Simulation summary

PBEsol+D3(BJ) gives Al3InP3As [Pm, no. 6] an electron band mass of 0.39 m0. r2SCAN+D3(BJ)-ATM gives Pd12Sc3Sb [P4/mmm, no. 123] an electronic DOS in a window of about ±0.4 eV centered on the Fermi energy of 0.488 states/eV per atom.